NiRe₂O₈ [P3̄m1] (under biaxial strain of +1% in the (0001) plane) was studied in PBEsol, where its maximum atom-resolved spin moment equals 1.616 Bohr magnetons.